Calculations on Re(Al) in ScAl7N8 (Cm) (chemically ordered alloy, 2a site, 4 N neighbors, mean bond length 1.91 Å) with HSE (remark: spin-orbit coupling matters here, and is left out; less sure for a partly filled d or f shell; a charge may not be stable; the carriers may be the host's own; the host's gap may be too narrow) yield a transition level (4+/3+) above E_v of 0.21 eV and a transition level (4+/3+) below E_c of 5.13 eV.